Calculated properties

Ge3Si3SeN7 in P1 (middle dopant–dopant configuration) was studied in PBEsol, where its pair binding energy (negative = bound) equals -2.659 eV.